Computed values

r2SCAN meta-GGA predicts that KAuS<sub>2</sub> (Cmcm, No. 63) has a ρ<sub>calc</sub> of 4.00 g/cm3, an energy relative to competing phases of 41 meV atom⁻¹ and a cohesive energy per atom of 3.21 eV per atom.
r2SCAN meta-GGA gives CaAgAuAl2 (P4/nmm) a ρ<sub>calc</sub> of 6.54 g/cm3, a cohesive energy per atom of 3.61 eV per atom and a density of states at the Fermi energy of 0.46 per eV per atom.
r2SCAN meta-GGA gives Ni3Os2Ir4 (P4/mmm) a ρ<sub>calc</sub> of 18.77 g/cm3, a cohesive energy per atom of 6.50 eV per atom and a density of states at the Fermi energy of 0.91 per eV per atom.
r2SCAN meta-GGA gives CsCu<sub>2</sub>Br<sub>3</sub> (Cmcm, No. 63) a ρ<sub>calc</sub> of 4.71 g/cm3, an energy relative to competing phases of -17 meV atom⁻¹ and a cohesive energy per atom of 3.02 eV per atom.